{"compound": "anatase TiO2", "space_group": "I41/amd", "system": "(110) surface, 6.7 Å film", "expt.": "TiO2 (anatase, I41/amd): mean surface energy = 0.7 J/m²", "method": "LDA", "specific surface energy [J m⁻²]": 1.67}
{"compound": "N2 Nb1 Zr1", "space_group": "P-6m2", "system": "(11-20) surface, t_film = 9.2 Å", "method": "r2SCAN", "remark": "doubtful: it includes the strain energy of another functional's geometry", "specific surface energy [J m⁻²]": 2.47}
{"compound": "zinc blende GaAs", "system": "(110) surface, t_film = 4.1 Å", "expt.": "surface energy = 0.87 J/m² ((110) face, fracture energy, fracture experiments)", "method": "PET-MAD-S 1.6 (machine-learned potential)", "specific surface energy [J m⁻²]": 0.55}
{"compound": "InGaAs2", "space_group": "Pmn21", "system": "(100) surface, 6.2 Å film", "method": "LAK", "remark": "doubtful: it includes the strain energy of another functional's geometry", "specific surface energy [J m⁻²]": 0.64}
{"compound": "Hg2 Mg1 S2 Se1", "space_group": "I-4m2", "system": "(100) surface, t_film = 8.4 Å", "method": "PW91", "remark": "doubtful: it includes the strain energy of another functional's geometry", "specific surface energy [J m⁻²]": 0.25}
{"compound": "wurtzite GaN", "space_group": "P63mc", "system": "(10-10) surface, 13.8 Å film", "method": "PBE", "remark": "doubtful: it includes the strain energy of another functional's geometry", "specific surface energy [J m⁻²]": 1.80}
{"compound": "Co1 Mn1 Ni2", "space_group": "Pmmm", "system": "(110) surface, t_film = 6.1 Å", "method": "MEAM (force field)", "remark": "not the ground state", "specific surface energy [J m⁻²]": 1.59}
{"compound": "rock salt ZrN", "system": "(001) surface, t_film = 18.2 Å", "method": "PET-MAD-S 1.6 (machine-learned potential)", "specific surface energy [J m⁻²]": 1.41}
{"compound": "antifluorite Na2O", "system": "(111) surface, t_film = 19.2 Å", "method": "WC", "remark": "doubtful: it includes the strain energy of another functional's geometry", "specific surface energy [J m⁻²]": 0.36}
{"compound": "face-centered cubic Ti", "system": "(110) surface, t_film = 4.3 Å", "expt.": "Ti (P63/mmc): mean surface energy = 1.7 J/m²", "method": "PBE", "remark": "doubtful: it includes the strain energy of another functional's geometry", "specific surface energy [J m⁻²]": 1.85}
{"compound": "Al2 Co1 Rh1", "space_group": "P4/mmm", "system": "(110) surface, t_film = 8.3 Å", "method": "PBE", "specific surface energy [J m⁻²]": 1.96}
{"compound": "cerussite (PbCO3)", "space_group": "Pnma", "system": "(010) surface, 7.7 Å film", "method": "WC", "specific surface energy [J m⁻²]": 0.56}